Sn2Ge3Se2Te3 [R3m], (11-20) surface, 8.3 Å film | DFT-PBEsol | EA: 4.12 eV
ordered LaPtSb$_{0.5}$P$_{0.5}$ [P3m1, trigonal], (11$\bar{2}$0) surface, 6.6 Å slab | optB88-vdW | EA: 3.89 eV